Computed values

Task: estimate the PBE+D3(BJ) result for orthorhombic Al₃InSb₂Bi₂ in Fmm2 (remark: doubtful: the cell and its end members may not have kept one structure).
Answer: formation energy referenced to the P4mm phases of In₂SbBi and Al₂SbBi 25.25 meV atom⁻¹